Calculated properties

According to r²SCAN, Rb2GeF4Br2 (space group No. 139) (under biaxial strain of +2.25% in the (100) plane) has a lowest optical phonon at the zone centre (negative if imaginary) of 39.69 cm⁻¹, a mean electronic relative permittivity of 2.217 and a long-wavelength refractive index (mean over directions) of 1.489.